## dissociation of adsorbed SiH3Cl into adsorbed SiH3 and adsorbed Cl on Ni-terminated δ-Ni2Si(100), axes ordered b < a < c, at a CO precoverage of 5.7 nm⁻², A = 1.05 nm²
r²SCAN+rVV10//rev-vdW-DF2 results
remark: the same calculation in rev-vdW-DF2 missed its lab check on clean surfaces' barriers; the layer rearranges into a higher form than its reference, and a lower one may exist; it may split as it lands; the barrier may be too high, as the path starts above the reactants' lowest state; no saddle was found on the path
energy barrier of the proposed pathway from the adsorbed reactant: 0.93 eV

## non-crystalline In-Ga oxide of metal composition In:Ga = 2:1, O atom (bonded to 2 In and 2 Ga; 3.86 Å from the defect) at an O vacancy (charge +2; the missing O was bonded to 1 In and 2 Ga; nearest metals Ga at 2.1 Å, Ga at 2.2 Å, In at 2.3 Å, Ga at 3.2 Å and In at 3.5 Å)
r2SCAN meta-GGA results
remark: such values missed their lab check; a learned potential made the glass
C_Q (e²qQ/h) of ¹⁷O: -2.20 MHz
quadrupolar asymmetry: 0.62